Q: What does PBEsol+SOC give for Cd$_2$SSe (P4/mmm, #123) (+0.8% strain applied along the [001] axis)?
A: The volume is 21 Å³/atom.

Q: What does SevenNet-0 (machine-learned potential) give for In5AlN3As3 (Cm) (+1.5% uniaxial strain along [010])?
A: The volume is 21 Å³/atom.

Task: estimate the GGA-PBEsol result for CoNi$_3$Cu$_8$ (Pm$\bar{3}$m, #221).
Answer: volume 13 Å³/atom

Q: What does GGA-PBEsol give for HfGeSiO$_6$ (P2, #3)?
A: The volume is 18 Å³/atom.

Q: What does GGA-PBEsol give for TaCrC$_2$ (R$\bar{3}$m, #166)?
A: The formation energy is -0.2 eV/atom.

Task: estimate the LAK result for Fe2Mn (I4/mmm) (-4.5% uniaxial strain along [110]) (remark: doubtful).
Answer: volume 14 Å³/atom

Q: What does r²SCAN give for Pd$_4$Au$_3$Ag$_2$In$_3$ (P$\bar{3}$m1, #164) (pressure: 12 GPa)?
A: The lattice constant a is 4.491 Å, the lattice constant c is 11.05 Å, the density is 13.57 g/cm³, the mean distance to the nearest neighbour is 2.717 Å, the shortest distance from Au to its first shell of neighbours is 2.719 Å and the longest distance from Au to its first shell of neighbours is 3.188 Å.

Task: estimate the GLLB-SC result for a sheet of SbNbC2 (on the lattice of SbVC2).
Answer: calculated smallest direct gap 2.050 eV

Task: estimate the PBE+D3(BJ) result for LaYGeI$_2$ (R3m, #160) (under biaxial strain of +3% in the (0001) plane).
Answer: strain normal to the (0001) plane -2.179 %

Q: What does PET-OMat-S (machine-learned potential) give for La$_2$MgTl (Fm$\bar{3}$m, #225)?
A: The lowest optical phonon at the zone centre (negative if imaginary) is 72.56 cm⁻¹.

Q: What does MACE-MPA-0 (machine-learned potential) give for LiGaSiO4 (C2/m)?
A: The shear modulus (Hill average) is 68.57 GPa, the Young's modulus (Hill average) is 173.8 GPa, the Poisson's ratio (Hill average) is 0.268, the longitudinal speed of sound in a polycrystal is 7.280 km/s, the transverse speed of sound in a polycrystal is 4.101 km/s and the elastic Debye temperature is 634.4 K.

Task: estimate the SevenNet-0 (machine-learned potential) result for CdMnS$_2$ (P3m1, #156) (remark: not the ground state).
Answer: formation energy -0.6 eV/atom

Q: What does GGA-PBE give for TiV2NbO8 (Pmmm) (at 20 GPa)?
A: The density of states within about 0.4 eV of the Fermi level is 0.447 states/eV per atom, the spin polarisation near the Fermi level is 77.99 % and the largest spin moment on one atom is 1.153 μB.

Task: estimate the GGA-PBE result for HfZr$_5$Ti$_4$Si$_6$ (Amm2, #38) (under biaxial strain of +1% in the (001) plane).
Answer: density of states within about 0.4 eV of the Fermi level 0.619 states/eV per atom, energy relative to the unstrained cell 2.554 meV/atom and mean in-plane stress, positive in tension 2.720 GPa

Q: What does AM05 give for TaMo$_3$C$_4$ (Pm$\bar{3}$m, #221) (same cell size and shape as TaV$_3$C$_4$) (remark: doubtful)?
A: The density of states within about 0.2 eV of the Fermi level is 0.496 states/eV per atom.

Task: estimate the revTPSS result for zinc-blende GaSb (F$\bar{4}$3m, #216).
Answer: volume 29 Å³/atom